First-principles data

* Si–C bond cleavage in Si(OH)₃-CH₂SiH₃ (SiC or SiCO cluster model) via acid hydrolysis with H₃O⁺ in water, 1 further explicit water, etchant at 1 mol/L, dissociative path: ωB97M-V/SMD//B3LYP-D4 (remark: this method missed its lab check; the change with temperature is unreliable; with so few waters the separated reactants lie too high, so the etchant seems too reactive) Gibbs energy barrier at 80 °C (largest rise from the reactants or any minimum reached first) 160.9 kJ/mol, log10 of the Eyring rate per bond in s⁻¹ (80 °C, 1 mol/L of etchant) -10.9, Gibbs energy barrier at 160 °C (largest rise from the reactants or any minimum reached first) 173.6 kJ/mol, log10 of the Eyring rate per bond in s⁻¹ (160 °C, 1 mol/L of etchant) -8.0
* CH₃CHCH* dissociation to CH₃CCH* + H* on the HfN(100) surface exposing both Hf and N: harmonic transition-state theory on rev-vdW-DF2 (remark: this method missed its lab check on barriers; the program warned about an electronic state) log10 of the forward rate constant in s⁻¹ (200 °C) 3.0, log10 of the forward rate constant in s⁻¹ (300 °C) 4.6, log10 of the forward rate constant in s⁻¹ (400 °C) 5.8, log10 of the backward rate constant in s⁻¹ (300 °C, per site at unit coverages) 6.6
* NiSi₂ [Fm3̄m], Si_Ni–Ni_i defect pair, most stable of the geometries considered: RPBE + dilute-defect thermodynamics with r2SCAN vibrations (remark: not checked against measurements; which defect holds an off-stoichiometry is unsure) log10 of the equilibrium concentration per lattice site at 400 °C (stoichiometric crystal) -17.1, log10 of the equilibrium concentration per lattice site at 400 °C (0.2 at.% excess Ni) -18.0, log10 of the equilibrium concentration per lattice site at 400 °C (0.2 at.% excess Si) -15.8
* transition state for H diffusion into Ir(111), the most weakly bound atom of an adsorbed layer of 10.3 H atoms/nm² (6 per cell), with the others left on the surface, between its most stable site up to 2.15 Å deep and that 2.15 to 4.3 Å deep: rev-vdW-DF2 largest displacement of a host atom (in the cell, from all its H atoms together) 0.13 Å, strain energy of the host lattice (in the cell, from all its H atoms together) 0.55 eV
* zinc-blende GaAs, interstitial germanium (Geᵢ) diffusion, path: the lowest for long-range travel, charge +2: r2SCAN (remark: a rival form or path lies close; this method missed its lab check) migration barrier at a hydrostatic volume change of -1.5% 1.403 eV, migration barrier at a hydrostatic volume change of +1.5% 1.277 eV, migration barrier at -2% biaxial strain in the (001) plane in the most favourable orientation 1.386 eV, migration barrier at -1% strain under uniaxial stress along [110] in the most favourable orientation 1.321 eV, migration barrier at +1% strain under uniaxial stress along [110] in the most favourable orientation 1.261 eV
* MgO [Fm3̄m], Li_Mg center, 1×10²⁰ cm⁻³ of defects in the -1 charge state, neglecting phonon-carrier scattering: r2SCAN + T-matrix and Boltzmann transport (remark: this method missed its lab check on dopants that give free carriers; the defect's scattering is probably a little low) lattice thermal conductivity at 300 K (free paths limited by boundaries to 20 nm) 18.2 W/(m K), lattice thermal conductivity at 300 K (free paths limited by boundaries to 100 nm) 29.8 W/(m K), lattice thermal conductivity at 300 K (free paths limited by boundaries to 1000 nm) 40.6 W/(m K)
* Al₂CaSi₂ [P3̄m1], crystal structure from r2SCAN: LAK + Boltzmann transport with a constant relaxation time (remark: the same calculation in r2SCAN missed its lab check on Hall coefficients for a constant mean free path; its Fermi surface is small, so slight doping could change this greatly; a component's sign depends on the scattering that is assumed; may not be converged; so anisotropic that a polycrystal's value can lie far from the mean) ordinary weak-field Hall coefficient at 295 K (negative if electron-like) (field along a) 167 ×10⁻¹⁰ m³/C, ordinary weak-field Hall coefficient at 295 K (negative if electron-like) (field along c) 161 ×10⁻¹⁰ m³/C, ordinary weak-field Hall coefficient at 295 K (negative if electron-like) (averaged over directions) 165 ×10⁻¹⁰ m³/C
* fcc Cu, (001)-oriented single crystal, current direction [110], completely diffuse boundary scattering at the surfaces: r2SCAN + a Boltzmann size-effect model (remark: not checked against measurements) square-wire resistivity at 295 K (5 nm wide) 10.8 μΩ cm, square-wire resistivity at 295 K (10 nm wide) 6.51 μΩ cm, square-wire resistivity at 295 K (20 nm wide) 4.23 μΩ cm
* TiSi₂ [Fddd], random distribution of interstitial carbon, c = 6.2/100 per lattice site: PBEsol (remark: a cell changed shape, which a film might not allow) density of states at the Fermi level 0.30 states/(eV atom)
* N on O's site in amorphous In-Zn oxide (In:Zn = 1:1), at an O site originally bonded to In at 2.08 Å, In at 2.12 Å, In at 2.15 Å, Fermi level at the conduction band minimum, against ½N2 and ½O2: DD-PBE0 (remark: a learned potential made the glass; not checked against measurements, and a related check on crystals missed; a single hole may be bound too weakly; one site in one model; may include the glass's own relaxation) formation energy (charge 0) 4.47 eV
* the gas-phase dissociative electron attachment e⁻ + Ru(O2CH) → Ru + O2CH⁻: CCSD(T)//ωB97X-D3(BJ) (remark: not checked against measurements; an atom's spin-orbit lowering may be too small) thermochemical threshold energy at 0 K 0.29 eV
* *CH₃C(C)CH₂ → *CH₃C(C)CH + *H on RuAl(100) (Al-terminated): harmonic transition-state theory on optB88-vdW//rev-vdW-DF2 (remark: the same calculation in rev-vdW-DF2 missed its lab check on barriers) log10 of the forward rate constant in s⁻¹ (200 °C) 0.4, log10 of the forward rate constant in s⁻¹ (300 °C) 2.6, log10 of the forward rate constant in s⁻¹ (400 °C) 4.2, log10 of the backward rate constant in s⁻¹ (300 °C, per site at unit coverages) 4.4
* solid Ga(C9H22N3Si)(Me)2 (C9H22N3Si has SMILES [CH2-][Si](C)(C)C1N(C)CN(C)CN1C), molecular crystal, space group P21/c, 4 formula units per primitive cell: rev-vdW-DF2 density 1.286 g/cm³, lattice constant along the unique axis 19.371 Å
* diamond-cubic Ge, N_Ge-B_Ge, at the measured lattice, charge 0, atom: N with 3 Ge at 1.96 Å, part of the defect: HSE06 ΔSCF on r2SCAN geometries (remark: such values missed their lab check; one k-point can split like atoms by about 0.3 eV) core-level N 1s binding-energy shift (relative to N on Ge's site at charge -1) 0.52 eV
* formation of In(OH)₃(H₂O) and Zn(OH)₂(H₂O)₂ from H₂O and Zn(OH)(OIn(OH)₂(H₂O))(H₂O)₂ in aqueous solution, in pure water, 1 M undissociated molecules, continuum solvation only: DLPNO-CCSD(T)/CBS//B3LYP-D4 plus ωB97M-V/SMD solvation (remark: checked against only a few measurements) Gibbs energy of reaction at 25 °C 54.2 kJ/mol
* Σ3 [11̄0] (551̄)/(117) asymmetrical tilt grain boundary in diamond-structure carbon: PBEsol (remark: from thin grains and few k-points, so it can be tenths of an eV off; the two grains' band edges are offset, which narrows the gap; the boundary was relaxed in a higher electronic state) highest occupied level relative to the bulk valence band maximum -0.05 eV, lowest empty level relative to the bulk conduction band minimum -2.38 eV